DFT results

PBEsol on HSE06 geometries predicts that the (Al_Zr–Ta_Zr) defect complex in baddeleyite (ZrO2) (charge +1, spin 1/2, about C1 symmetry, nucleus: Ta with 7 O at 1.95 to 2.26 Å, part of the defect, 4.04 Å from the atom with the most spin) (remark: transition-metal guests' couplings missed their lab check; a lower, rearranged state exists; the PAW potential made test molecules' isotropic parts too large; the isotropic part lacks core polarization) has an isotropic hyperfine coupling constant of ¹⁸¹Ta of -0.82 MHz.